Calculated properties

MoC (Cmcm), at 12 GPa
functional: r2SCAN meta-GGA
lowest optical-branch frequency at the BZ center (negative for an imaginary mode): 134.9 1/cm

Ca₈Pd₃Au (P422, tetragonal)
functional: HSE06 hybrid DFT
calculated VBM–CBM gap: 0.00 eV

PtAl₇ (C2/m, monoclinic)
functional: HISS+SOC
density of electronic states g(E) within roughly 0.2 eV on either side of the Fermi level: 0.268 states/eV per atom

SrHfSi₂O₇ (Cmcm, orthorhombic)
functional: r2SCAN meta-GGA
electron effective mass m*: 0.46 m_0

CsRbCaThSe₄ (P2/m, monoclinic)
functional: GGA-PBEsol
remark: doubtful
hole conductivity effective mass (directional harmonic mean): 0.690 m_0

GeGa₂O₄ (Ama2, orthorhombic), under biaxial strain of +2% in the (010) plane
functional: GGA-PBEsol
strain-induced change in total energy: 4.828 meV atom⁻¹
average in-plane stress (tensile positive): 2.635 GPa

CaPdAl₆ (P4/mmm, tetragonal)
functional: HSE06 hybrid DFT
average volume per atom: 19.3 Å³ per atom

NO2 (P-1), at 8 GPa
functional: sX-LDA
calculated VBM–CBM gap: 3.61 eV

ZrRuFeSn (F4̄3m, cubic), +0.8% [110] uniaxial strain
functional: DFT-LDA
average volume per atom: 15.4 Å³ per atom

Li₂HgSiSe₃Te (Cm, monoclinic)
functional: PET-OMat-S (machine-learned potential)
bulk modulus K: 31 GPa

Zr2In (I4/mmm)
functional: r2SCAN meta-GGA
ρ(300 K): 38.1 μΩ·cm

In₄AsPSb₂ (Cm, monoclinic), +1.2% [010]/[100] shear strain
functional: PET-OMat-S (machine-learned potential)
strain-induced change in total energy: 0.290 meV atom⁻¹
shear stress: 0.225 GPa